crystal  symmetry  case  method  remark  E_form [eV]
MgPb2SnSe4  P-1  neutral Se vacancy (next to 1 Mg, 3 Pb and 2 Sn), 32-atom cell, from the pure elements  PET-OMat-S (machine-learned potential)  -  2.23
Sn2Ge5C  No. 6  neutral Sn(i) defect, supercell size: 32 atoms, reference: pure elements  PET-MAD-S 1.6 (machine-learned potential)  -  2.89
AlTiSr2O6  No. 225  neutral V(O) defect, supercell size: 40 atoms, reference: pure elements  r2SCAN meta-GGA  -  0.10
Hf3C2Sb  No. 194  neutral C(i) defect, supercell size: 36 atoms, reference: pure elements  PET-OMat-S (machine-learned potential)  -  2.15
ordered Ba0.5Sr0.5PdGa  No. 164  neutral Ba(i) defect, supercell size: 24 atoms, reference: pure elements  r2SCAN meta-GGA  -  1.92
PtIrZr4  No. 124  neutral V(Ir) defect, supercell size: 24 atoms, reference: pure elements  optPBE-vdW  doubtful: it includes the strain energy of another functional's geometry  3.30
InB5N4As2  No. 8  neutral V(B) defect (site 3 of 5), supercell size: 36 atoms, reference: pure elements  SG4  doubtful: it includes the strain energy of another functional's geometry  -0.72
Nb2TiGe6  No. 21  neutral V(Ge) defect (next to 5 Ge, 2 Nb and 3 Ti), supercell size: 36 atoms, reference: pure elements  DFT-LDA  doubtful: it includes the strain energy of another functional's geometry  2.27
Ti6CN  No. 163  neutral V(C) defect, supercell size: 48 atoms, reference: pure elements  r2SCAN meta-GGA  -  2.18
In6N5As  No. 157  neutral As(In) defect (site 3 of 3), supercell size: 36 atoms, reference: pure elements  DFT (PBEsol)  -  1.67
PtAu2Cu3  C2/m  neutral O interstitial, 36-atom cell, from the pure elements  HSE06 hybrid DFT  doubtful: it includes the strain energy of another functional's geometry  1.56
ZnPtRhNb  No. 119  neutral H(i) defect, supercell size: 32 atoms, reference: pure elements  DFT (PBEsol)  -  0.40
Al4Ag6Y  No. 187  neutral V(Al) defect (10-fold site), supercell size: 33 atoms, reference: pure elements  r2SCAN meta-GGA  doubtful  1.27
Pd9Zr2Y  No. 123  neutral V(Pd) defect (site 2 of 4), supercell size: 24 atoms, reference: pure elements  optB88-vdW  doubtful: it includes the strain energy of another functional's geometry  2.16
ordered In0.4Ga0.2Al0.4As  No. 44  neutral Al(In) defect (site 1 of 2), supercell size: 30 atoms, reference: pure elements  MACE-MPA-0+D3(BJ) (machine-learned potential)  -  -0.49
GaCr2Ti2S8  No. 44  neutral V(Ti) defect, supercell size: 26 atoms, reference: pure elements  r2SCAN+rVV10  doubtful: it includes the strain energy of another functional's geometry  6.02
BiCs2Cl5  No. 107  neutral Cl(i) defect, supercell size: 32 atoms, reference: pure elements  r2SCAN meta-GGA  -  -0.17
ZnCuHfMg  No. 216  neutral Zn(Mg) defect, supercell size: 32 atoms, reference: pure elements  mBEEF  doubtful: it includes the strain energy of another functional's geometry  0.21
AlBaBO3F2  No. 176  neutral V(O) defect, supercell size: 48 atoms, reference: pure elements  MACE-MPA-0 (machine-learned potential)  -  6.26
Pb2ScNaO6  No. 146  neutral V(Pb) defect (site 1 of 2), supercell size: 30 atoms, reference: pure elements  DFT (PBEsol)  -  8.13
Zn3Au6Sr2  No. 167  neutral V(Zn) defect, supercell size: 44 atoms, reference: pure elements  SevenNet-l3i5 (machine-learned potential)  -  0.83
Pt11W3  No. 6  neutral V(Pt) defect (site 2 of 6), platinum-rich, 28 atoms/cell  DFT (PBEsol)  -  1.90
Pd3Ge  No. 140  neutral V(Pd) defect (12-fold site), germanium-rich, 32 atoms/cell  MS0  doubtful: it includes the strain energy of another functional's geometry  0.90
ordered Sn0.0625Si0.9375  No. 8  neutral Sn(Si) defect (site 4 of 15), tin-rich, 48 atoms/cell  r2SCAN meta-GGA  -  0.57